formula; symmetry; system; method; result
O4SnSr2; Pbam; Ge-for-Sn substitution, 1 of 4 replaced; r²SCAN; "lattice parameter a 6.114 angstrom; b 9.856 angstrom; unit-cell parameter c 3.467 angstrom; avg. dopant–NN distance (6 neighbors) 2.226 angstrom; per-atom volume change ΔV/V0 0.733 %"
AsGa2In3P4; I-4m2; Cd-for-In substitution (next to 2 As and 2 P), 1 of 9 replaced; r²SCAN; "lattice parameter a 4.035 angstrom; unit-cell parameter c 29.35 angstrom; avg. dopant–NN distance (4 neighbors) 2.572 angstrom; per-atom volume change ΔV/V0 -0.239 %"